DFT results

Formula; Space group; Method; Formation energy [eV/atom]; lab value
L21 Ni2ZnGe; -; PBEsol; -0.29; -
bixbyite-type Al2O3; -; PBE; -2.99; Al2O3 (corundum, R-3c): formation enthalpy -1675.7 kJ/mol (298 K, calorimetry)
TlAlPAs; P3m1; PBEsol; -0.13; -
Ti2NbN3; Immm; AM05; -1.84; -
MoMn3Zn4; P4/mmm, no. 123; PET-OMat-S (machine-learned potential); 0.11; -
GaAg; Pm-3m; PET-OMat-S (machine-learned potential); 0.07; -
Mg2Zn; P-62m, no. 189; revPBE; -0.02; -
SCl6; Im-3m; rev-vdW-DF2; -0.09; -